Calculated properties

Formula	Space group	System	Theory	Remark	Eb(solute–vacancy), with Eb > 0 for attraction [eV]
V2N	P-31m, trigonal	vacancy-mediated chromium diffusion, V-site substitutional–vacancy pair, vacancy also on the V site	DFT-r2SCAN	not checked against measurements	0.16
Nb4N3	I4/mmm, tetragonal	vacancy-mediated iridium diffusion, substituting for Nb, as a complex with a vacant Nb site	RPBE on r²SCAN geometries	not checked against measurements; the host rearranges differently round the pair and the lone vacancy	0.71
HfC	Fm-3m	Cr migration by the vacancy mechanism, on Hf's site, paired with a vacancy of Hf	DFT-r2SCAN	not checked against measurements	1.11
AlIr	Pm-3m, cubic	vacancy-mediated tungsten diffusion, substituting for Ir, as a complex with a vacant Ir site	RPBE on r²SCAN geometries	not checked against measurements; may not be converged with the cell's size; a structure wasn't relaxed in its final electronic state	-0.29
VN	P-6m2, hexagonal	vacancy-mediated magnesium diffusion, V-site substitutional–vacancy pair, vacancy also on the V site	PBEsol on r²SCAN geometries	not checked against measurements; a structure wasn't relaxed in its final electronic state	0.62
NiAl	Pm-3m	Sc migration by the vacancy mechanism, on Al's site, paired with a vacancy of Al	optB86b-vdW on r²SCAN geometries	not checked against measurements; in the lowest pair an atom of Ni has filled the Al vacancy and left its own site empty	0.30
TiB2	P6/mmm, hexagonal	vacancy-mediated iridium diffusion, substituting for Ti, as a complex with a vacant Ti site	optB86b-vdW on r²SCAN geometries	not checked against measurements; may not be converged with the cell's size	0.87
Al3Ru2	I4/mmm, tetragonal	vacancy-mediated yttrium diffusion, substituting for Ru, as a complex with a vacant Ru site	PBEsol on r²SCAN geometries	not checked against measurements	0.99
CoSi2	Fm-3m	K migration by the vacancy mechanism, on Si's site, paired with a vacancy of Si	RPBE on r²SCAN geometries	not checked against measurements; the host rearranges differently round the pair and the lone vacancy	3.61
Ni3Si	Pm-3m, cubic	vacancy-mediated ruthenium diffusion, substituting for Ni, as a complex with a vacant Ni site	RPBE on r²SCAN geometries	not checked against measurements	0.14
Al3Nb	I4/mmm, tetragonal	vacancy-mediated germanium diffusion, substituting for Al, as a complex with a vacant Al site	PBEsol on r²SCAN geometries	not checked against measurements	0.36
AlRu	Pm-3m, cubic	vacancy-mediated titanium diffusion, starting from an Ti_Ru–V_Ru pair, whose minimum-energy arrangement puts Ti on the Al sublattice	DFT-r2SCAN	not checked against measurements; the host rearranges differently round the pair and the lone vacancy	0.59
Pd2Si	P-62m, hexagonal	vacancy-mediated titanium diffusion, substituting for Pd, as a complex with a vacant Pd site	optB86b-vdW on r²SCAN geometries	not checked against measurements	0.14
WC	P-6m2, hexagonal	vacancy-mediated bismuth diffusion, substituting for W, as a complex with a vacant W site	RPBE on r²SCAN geometries	not checked against measurements	1.43
AlSc	Pm-3m, cubic	vacancy-mediated niobium diffusion, substituting for Al, as a complex with a vacant Al site	optB86b-vdW on r²SCAN geometries	not checked against measurements	-0.15
TiSi2	Cmcm, orthorhombic	vacancy-mediated indium diffusion, Si-site substitution plus Si vacancy, a < c < b cell convention	PBEsol on r²SCAN geometries	not checked against measurements	0.22